First-principles data

HSE06@PBE gives a 2D sheet of Pb2Si4As3P3 (constrained to the Si4Ge2As3P3 lattice) a theoretical bandgap of 1.5 eV.